DFT results

With r2SCAN on r2SCAN+rVV10 geometries, we obtain for a surface Si atom (bonded to 4 N, and to O of the adsorbate; 1.7 Å below the adsorbate-free surface's top heavy atom) beside intact adsorbed O3 on amorphous Si$_3$N$_4$ surface with 4.3 NH$_2$ and 4.3 NH groups per nm² (adsorbed at a surface density of 0.86 × 10¹⁴ per cm²) (remark: one small patch, and a learned potential made the glass; the surface is metastable, as it has a lower form; at best metastable, as a reacted form is lower) a Bader charge on Si in the ground state of 3.07 e and a final-state Bader charge of Si, including the core-hole charge of 2.89 e.
With r2SCAN on r2SCAN+rVV10 geometries, we obtain for a surface Si atom (bonded to 3 O, and to O of the adsorbate; 1.2 Å below the adsorbate-free surface's top heavy atom) beside reacted MeCHO (inserted into a surface Si-O bond) on amorphous SiO2 with 4.1 OH per nm² (coverage 0.69 per nm²) (remark: one small patch, and a learned potential made the glass; the surface is metastable, as it has a lower form; other products may be lower) a Bader charge on Si in the ground state of 3.23 e and a final-state Bader charge of Si, including the core-hole charge of 3.50 e.